formation of the NbH4⁺/H⁻ ion pair (cation rearranged) in electron collisions with free NbH5 molecules
functional: r²SCAN-D4//ωB97X-D3(BJ)
remark: not checked against measurements
thermochemical threshold energy at 0 K: 9.48 eV

electron-impact ion-pair formation from gas-phase Mo(C2H4)(CO)5 producing Mo(C2H4)(CO)4⁻ and CO⁺
functional: PBE0-D3(BJ)//ωB97X-D3(BJ)
remark: not checked against measurements
thermochemical threshold energy at 0 K: 13.85 eV